Calculated properties

When a Ga atom (with a share of the trapped electrons; neighbours O at 1.88 and 1.99 Å; H at 1.58 Å; nearest metal Ga at 2.40 Å; 1.0 Å from the defect) at an O vacancy with one H 2.3 Å away (charge -1; as H on metal; the missing O was bonded to 3 Ga; the metals nearest to the vacant site are Ga at 1.0 Å, Ga at 1.7 Å, Ga at 3.0 Å, Ga at 3.5 Å and Ga at 3.6 Å) in Ga2O3 with an amorphous structure is calculated with LAK on r2SCAN geometries (remark: such values missed their lab check; a learned potential made the glass; metals trap two of the electrons; includes a lasting rearrangement of the glass; the sign means little, as η is near 1), the C_Q (e²qQ/h) of ⁷¹Ga is 27.8 MHz and the ηQ is 0.98.

When the point defect Fe(Si) in β-silicon carbide (net magnetization 4 μB (q = 0), 5 μB (q = -1)) is calculated with r2SCAN (remark: such energies were too low in their lab check), the vertical emission energy for radiative capture of an electron by the defect in charge state 0 is 0.50 eV, the vertical photoionisation energy for electron release from charge state -1 is 1.06 eV, the vertical emission energy for radiative hole capture at charge state -1 is 0.66 eV and the E_abs for hole photoemission to the valence band from q = 0 (vertical) is 1.22 eV.

We ran optB88-vdW//rev-vdW-DF2 on the reaction MoCp2Cl2* → MoCpCl2* + (Cp)* on Mo(110) precovered with 6.8 Cl per nm² (lateral cell area: 1.75 nm²) (remark: the same calculation in rev-vdW-DF2 missed its lab check on clean surfaces' barriers; an adsorbed state may be short-lived; the path may rise further; only an estimate, as no saddle converged) and found that its activation energy from the adsorbed reactant is 1.37 eV.

We ran PBEsol ΔSCF on r2SCAN+rVV10 geometries on a surface Ta atom (bonded to H and 3 N; level with the adsorbate-free surface's top heavy atom; one of 2 alike) beside reacted EtSH (split into C2H5 (on Ta), S (on Ta) and H (on Ta)) on bare θ-TaN(0001), ending in Ta (coverage 1.12 per nm²) (remark: its lab check passed, but had no case like this; the surface is metastable, as it has a lower form; other products may be lower) and found that its Ta 4f7/2 BE shift from the substrate signal is -0.65 eV.